{"compound": "cubic Zr3V3C", "space_group": "Fd-3m, #227", "method": "r2SCAN", "V/N [Å^3/atom]": 16.6}
{"compound": "monoclinic ordered Mg0.7Zn0.3", "space_group": "C2/m, #12", "method": "r2SCAN", "V/N [Å^3/atom]": 19.5}
{"compound": "orthorhombic NaAgFeCl4", "space_group": "I212121, #24", "method": "r2SCAN+U", "V/N [Å^3/atom]": 23.6}
{"compound": "monoclinic KLiFe2I8", "space_group": "C2/m, #12", "method": "r2SCAN+U+rVV10", "V/N [Å^3/atom]": 40.1}
{"compound": "tetragonal LaTiNbIr2", "space_group": "I-4m2, #119", "method": "r2SCAN", "V/N [Å^3/atom]": 20.6}
{"compound": "cubic Tl4Pa3NpO12", "space_group": "Im-3m, #229", "method": "r2SCAN", "V/N [Å^3/atom]": 16.6}
{"compound": "NiRh5In6", "space_group": "P2/m", "method": "r2SCAN", "V/N [Å^3/atom]": 16.3}
{"compound": "orthorhombic Zr3Ir2CuZnAl2", "space_group": "Amm2, #38", "method": "r2SCAN", "V/N [Å^3/atom]": 16.9}
{"compound": "cubic AgZn4Ga", "space_group": "F-43m, #216", "method": "r2SCAN", "V/N [Å^3/atom]": 15.5}
{"compound": "orthorhombic Pd14CuAl", "space_group": "Amm2, #38", "method": "r2SCAN", "V/N [Å^3/atom]": 14.7}
{"compound": "monoclinic Pd8Cu2In", "space_group": "C2/m, #12", "method": "r2SCAN", "V/N [Å^3/atom]": 14.7}
{"compound": "triclinic RbAc(SO4)2", "space_group": "P-1, #2", "method": "r2SCAN", "V/N [Å^3/atom]": 14.7}
{"compound": "rhombohedral V2Os3Si2", "space_group": "R3m, #160", "method": "r2SCAN", "V/N [Å^3/atom]": 14.2}
{"compound": "monoclinic CaTiGeO5", "space_group": "C2/c, #15", "method": "r2SCAN", "V/N [Å^3/atom]": 12.1}
{"compound": "orthorhombic La2SiO4Te", "space_group": "Pbcm, #57", "method": "r2SCAN", "V/N [Å^3/atom]": 16.9}
{"compound": "tetragonal Li3PuO4", "space_group": "I4/mmm, #139", "method": "r2SCAN+U", "V/N [Å^3/atom]": 10.3}
{"compound": "monoclinic PbBi2F8", "space_group": "C2/m, #12", "method": "r2SCAN", "V/N [Å^3/atom]": 14.6}
{"compound": "orthorhombic Ag6Zn6Sn", "space_group": "Immm, #71", "method": "r2SCAN", "V/N [Å^3/atom]": 16.6}
{"compound": "monoclinic YIrSi", "space_group": "P21/c, #14", "method": "r2SCAN", "V/N [Å^3/atom]": 18.6}
{"compound": "rhombohedral KNa2SbF6", "space_group": "R3, #146", "method": "r2SCAN", "V/N [Å^3/atom]": 15.3}
{"compound": "TbPdGe2", "space_group": "Immm", "method": "r2SCAN", "V/N [Å^3/atom]": 19.3}
{"compound": "hexagonal Y3PtZn3Ge2", "space_group": "P-62m, #189", "method": "r2SCAN", "V/N [Å^3/atom]": 19.6}
{"compound": "orthorhombic V6MoIr", "space_group": "Amm2, #38", "method": "r2SCAN", "V/N [Å^3/atom]": 13.5}
{"compound": "cubic Fr2LiTlCl6", "space_group": "Fm-3m, #225", "method": "r2SCAN+rVV10", "V/N [Å^3/atom]": 28.2}
{"compound": "tetragonal La2TaPt4Ge3", "space_group": "P-4m2, #115", "method": "r2SCAN", "V/N [Å^3/atom]": 19.8}
{"compound": "rhombohedral KBa3RuO6", "space_group": "R-3c, #167", "method": "r2SCAN", "V/N [Å^3/atom]": 16.9}
{"compound": "orthorhombic LaRu2SiC", "space_group": "Cmcm, #63", "method": "r2SCAN", "V/N [Å^3/atom]": 16.1}
{"compound": "monoclinic K2Cr2NpS6", "space_group": "C2/m, #12", "method": "r2SCAN", "V/N [Å^3/atom]": 23.9}
{"compound": "hexagonal LuAlCO", "space_group": "P63mc, #186", "method": "r2SCAN", "V/N [Å^3/atom]": 12.7}
{"compound": "tetragonal PrCoGe3", "space_group": "I4mm, #107", "method": "r2SCAN", "V/N [Å^3/atom]": 18.3}
{"compound": "C13H11BF2N2O", "space_group": "P-1", "method": "r2SCAN+rVV10", "V/N [Å^3/atom]": 9.5}
{"compound": "monoclinic Sr2La2MgMnO8", "space_group": "C2/m, #12", "method": "r2SCAN+U", "V/N [Å^3/atom]": 13.3}